Computed values

In5Sc3N8 [P222] / DFT-PBEsol / formation energy -0.7 eV per atom
PbCd4S4Se [I-4m2], -1.5% equibiaxial strain in (100) / DFT (LDA) / c-axis lattice parameter 29.78 Å / crystallographic density Dx 5.495 g cm⁻³ / average nearest-neighbour interatomic distance 2.535 Å / shortest S–neighbor distance in the first coordination shell 2.495 Å / longest S–X distance (X = first-shell neighbor) 2.777 Å / out-of-plane strain normal to (100) 1.760 %
Ga3AlO6 [R3], ε = +1.5% along [0001], all other strain components zero / GFN1-xTB (tight binding) / E_strain 1.535 meV/atom / axial stress under uniaxial loading (tensile positive) 3.115 GPa
In5P4As [I-4m2], +1.5% equibiaxial strain in (001) / DFT-PBE / out-of-plane strain normal to (001) -1.593 %
MnB2 [P6/mmm] / DFT-PBEsol / a 2.987 Å / c-axis lattice parameter 2.881 Å / crystallographic density Dx 5.710 g cm⁻³ / average nearest-neighbour interatomic distance 1.899 Å / shortest B–neighbor distance in the first coordination shell 1.725 Å / longest B–X distance (X = first-shell neighbor) 1.725 Å; vs experimental value: a = 3.009, c = 3.037 Å (hexagonal), density 5.34 g/cm³ (hexagonal, theoretical density)
RbPbI2Br [Pmmm] / PBE+D3(BJ) / hole effective mass (harmonic mean over directions) 0.370 m_0
ScCu3In2O6 [C2/m], under biaxial strain of +1.6% in the (001) plane, other dimensions fixed / WC / average electron effective mass 0.60 m_0
Bi3Fe2NiO9 [C2/m] / PBE+U / formation energy -1.5 eV per atom